First-principles data

According to DFT-r2SCAN, Hf₈TlIn₂PbB₆N₂ (space group P3m1) has a Wulff-averaged surface energy of 0.61 J/m2, a percentage area of the main crystallographic form in the equilibrium habit of 79 %, a Wulff shape flatness of 7.35, an elongation of the equilibrium crystal habit of 1, a particle sphericity from the Wulff construction of 0.52 and a ΔEf (5 nm particle) of -0.784 eV atom⁻¹.
According to r2SCAN+rVV10, Ba₂TiO₄ (space group I4/mmm) has a Wulff-averaged surface energy of 0.86 J/m2, a percentage area of the main crystallographic form in the equilibrium habit of 45 %, a Wulff shape flatness of 1.63, an elongation of the equilibrium crystal habit of 1, a particle sphericity from the Wulff construction of 0.85 and a ΔEf (5 nm particle) of -3.235 eV atom⁻¹.
At the DFT-r2SCAN level, KVO₃·H₂O (space group P2₁2₁2₁) shows a Wulff-averaged surface energy of 0.34 J/m2, a percentage area of the main crystallographic form in the equilibrium habit of 33 %, a Wulff shape flatness of 1.08, an elongation of the equilibrium crystal habit of 1.05, a particle sphericity from the Wulff construction of 0.93 and a ΔEf (5 nm particle) of -1.934 eV atom⁻¹.
At the r2SCAN+rVV10 level, ordered In₀.₃₇₅Ga₀.₃₇₅Al₀.₂₅As (space group I4̄3m) shows a Wulff-averaged surface energy of 0.80 J/m2, a percentage area of the main crystallographic form in the equilibrium habit of 100 %, a Wulff shape flatness of 1, an elongation of the equilibrium crystal habit of 1, a particle sphericity from the Wulff construction of 0.90 and a ΔEf (5 nm particle) of -0.276 eV atom⁻¹.
According to r2SCAN+rVV10, CuInSe2 (space group P2/m) has a Wulff-averaged surface energy of 0.29 J/m2, a percentage area of the main crystallographic form in the equilibrium habit of 49 %, a Wulff shape flatness of 1.64, an elongation of the equilibrium crystal habit of 1.76, a particle sphericity from the Wulff construction of 0.77 and a ΔEf (5 nm particle) of -0.385 eV atom⁻¹.
According to DFT-r2SCAN, NaHf₂TaN₄ (space group P6₃/mmc) (remark: with most of the surface rearranged) has a Wulff-averaged surface energy of 1.59 J/m2, a percentage area of the main crystallographic form in the equilibrium habit of 52 %, a Wulff shape flatness of 1.66, an elongation of the equilibrium crystal habit of 1, a particle sphericity from the Wulff construction of 0.90 and a ΔEf (5 nm particle) of -1.397 eV atom⁻¹.
At the DFT-r2SCAN level, Ti₄O₄N (space group I4/m) (face: (0 0 1)) shows a Wulff-averaged surface energy of 1.40 J/m2, a percentage area of the main crystallographic form in the equilibrium habit of 57 %, a Wulff shape flatness of 1.18, an elongation of the equilibrium crystal habit of 1, a particle sphericity from the Wulff construction of 0.85 and a ΔEf (5 nm particle) of -2.639 eV atom⁻¹.
At the r2SCAN+rVV10 level, CsIn₂SbTe₂ (space group P4̄m2) shows a Wulff-averaged surface energy of 0.41 J/m2, a percentage area of the main crystallographic form in the equilibrium habit of 34 %, a Wulff shape flatness of 1.32, an elongation of the equilibrium crystal habit of 1, a particle sphericity from the Wulff construction of 0.95 and a ΔEf (5 nm particle) of -0.527 eV atom⁻¹.
According to r2SCAN+rVV10, Nd7B8C8Te2SeS2 (space group P1) has a Wulff-averaged surface energy of 0.63 J/m2, a percentage area of the main crystallographic form in the equilibrium habit of 70 %, a Wulff shape flatness of 5.1, an elongation of the equilibrium crystal habit of 1.01, a particle sphericity from the Wulff construction of 0.61 and a ΔEf (5 nm particle) of -0.836 eV atom⁻¹.
At the BEEF-vdW level, Nb₂O₅ (space group P4₂/m) shows a Wulff-averaged surface energy of 0.47 J/m2, a percentage area of the main crystallographic form in the equilibrium habit of 77 %, a Wulff shape flatness of 1, an elongation of the equilibrium crystal habit of 2.09 and a ΔEf (5 nm particle) of -2.520 eV atom⁻¹.
According to r2SCAN+rVV10, Na5TlC12(BH4)2 (space group P21/m) has a Wulff-averaged surface energy of 0.43 J/m2, a percentage area of the main crystallographic form in the equilibrium habit of 77 %, a Wulff shape flatness of 7.48 and a ΔEf (5 nm particle) of -0.090 eV atom⁻¹.
According to r2SCAN+rVV10, Sc₁₃Hf₁₅N₂₉ (space group R3m) has a Wulff-averaged surface energy of 0.92 J/m2, a percentage area of the main crystallographic form in the equilibrium habit of 78 %, a Wulff shape flatness of 6.65, an elongation of the equilibrium crystal habit of 1, a particle sphericity from the Wulff construction of 0.53 and a ΔEf (5 nm particle) of -1.988 eV atom⁻¹.
At the DFT-r2SCAN level, Li₂AgNbSi₄O₁₂ (space group P2₁) shows a Wulff-averaged surface energy of 0.33 J/m2 and a percentage area of the main crystallographic form in the equilibrium habit of 81 %.
According to DFT-r2SCAN, KSr2Hf2TiON5 (space group P4/nmm) has a Wulff-averaged surface energy of 0.59 J/m2, a percentage area of the main crystallographic form in the equilibrium habit of 67 %, a Wulff shape flatness of 3.92, an elongation of the equilibrium crystal habit of 1, a particle sphericity from the Wulff construction of 0.66 and a ΔEf (5 nm particle) of -1.695 eV atom⁻¹.
According to DFT-r2SCAN, Nb4Ni14TlSb2 (space group I4/mmm) has a Wulff-averaged surface energy of 0.65 J/m2, a percentage area of the main crystallographic form in the equilibrium habit of 76 %, a Wulff shape flatness of 6.52, an elongation of the equilibrium crystal habit of 1, a particle sphericity from the Wulff construction of 0.55 and a ΔEf (5 nm particle) of -0.096 eV atom⁻¹.
According to DFT-r2SCAN, Th₃Te (space group Pbcm) has a Wulff-averaged surface energy of 0.46 J/m2, a percentage area of the main crystallographic form in the equilibrium habit of 67 %, a Wulff shape flatness of 3.6, an elongation of the equilibrium crystal habit of 1.06, a particle sphericity from the Wulff construction of 0.67 and a ΔEf (5 nm particle) of -0.348 eV atom⁻¹.
At the DFT-r2SCAN level, ZnSc₅GaAl₄O₁₆ (space group C2/m) shows a Wulff-averaged surface energy of 0.73 J/m2, a percentage area of the main crystallographic form in the equilibrium habit of 61 %, a Wulff shape flatness of 2.77, an elongation of the equilibrium crystal habit of 1.06, a particle sphericity from the Wulff construction of 0.72 and a ΔEf (5 nm particle) of -3.232 eV atom⁻¹.
At the DFT-r2SCAN level, NaNbO₃ (space group P2/c) shows a Wulff-averaged surface energy of 0.49 J/m2, a percentage area of the main crystallographic form in the equilibrium habit of 34 %, a Wulff shape flatness of 1.27, an elongation of the equilibrium crystal habit of 2.01, a particle sphericity from the Wulff construction of 0.84 and a ΔEf (5 nm particle) of -2.624 eV atom⁻¹.
At the r2SCAN+rVV10 level, Sr₂MgN₂ (space group P2₁/m) shows a Wulff-averaged surface energy of 0.79 J/m2, a percentage area of the main crystallographic form in the equilibrium habit of 28 %, a Wulff shape flatness of 1.19, an elongation of the equilibrium crystal habit of 1.18, a particle sphericity from the Wulff construction of 0.89 and a ΔEf (5 nm particle) of -0.659 eV atom⁻¹.
At the r2SCAN+rVV10 level, PrC₁₂Br₂ (space group Imma) (remark: with most of the surface rearranged) shows a Wulff-averaged surface energy of 0.47 J/m2, a percentage area of the main crystallographic form in the equilibrium habit of 69 %, a Wulff shape flatness of 7.37, an elongation of the equilibrium crystal habit of 1.63 and a particle sphericity from the Wulff construction of 0.45.
At the DFT-r2SCAN level, RbCa2Ta3O10 (space group P21/c) shows a Wulff-averaged surface energy of 0.57 J/m2, a percentage area of the main crystallographic form in the equilibrium habit of 64 %, a Wulff shape flatness of 3.61, an elongation of the equilibrium crystal habit of 1, a particle sphericity from the Wulff construction of 0.69 and a ΔEf (5 nm particle) of -3.095 eV atom⁻¹.
According to DFT-r2SCAN, Rb₂Y₂Ti₃O₁₀ (space group P2₁/c) has a Wulff-averaged surface energy of 0.30 J/m2, a percentage area of the main crystallographic form in the equilibrium habit of 79 %, a Wulff shape flatness of 6.6, an elongation of the equilibrium crystal habit of 1.06, a particle sphericity from the Wulff construction of 0.53 and a ΔEf (5 nm particle) of -3.232 eV atom⁻¹.
At the DFT-r2SCAN level, Y₉CN₅F₆ (space group Cm) shows a Wulff-averaged surface energy of 0.52 J/m2, a percentage area of the main crystallographic form in the equilibrium habit of 69 %, a Wulff shape flatness of 4.94, an elongation of the equilibrium crystal habit of 1, a particle sphericity from the Wulff construction of 0.61 and a ΔEf (5 nm particle) of -2.617 eV atom⁻¹.
At the DFT-r2SCAN level, scheelite-type BaWO₄ (space group I4₁/a) shows a Wulff-averaged surface energy of 0.52 J/m2, a percentage area of the main crystallographic form in the equilibrium habit of 44 %, a Wulff shape flatness of 1.18, an elongation of the equilibrium crystal habit of 1, a particle sphericity from the Wulff construction of 0.93 and a ΔEf (5 nm particle) of -2.805 eV atom⁻¹.